Computed values

cubic indium phosphide [F-43m, no. 216], S_P-V_In complex, charge 0, spin 1, about Cs symmetry, nucleus: P with 4 In at 2.56 to 2.57 Å, 4.07 Å from the atom with the most spin, mean of 2 alike; DD-PBE0 on HSE06 geometries (remark: the ground state is unsure; the isotropic part lacks core polarization); isotropic ³¹P hyperfine coupling a 14.6 MHz; axial ³¹P hyperfine coupling b (A∥ = a + 2b) 8.46 MHz
zinc-blende GaP [F-43m], Si on Ga's site next to a vacancy of Ga, charge +1, spin 3/2, about Cs symmetry, nucleus: P with 3 Ga at 2.35 to 2.36 Å, with the most spin; DD-PBE0 on HSE06 geometries (remark: the ground state is unsure; the isotropic part lacks core polarization); isotropic ³¹P hyperfine coupling a 88.7 MHz; axial ³¹P hyperfine coupling b (A∥ = a + 2b) 67.3 MHz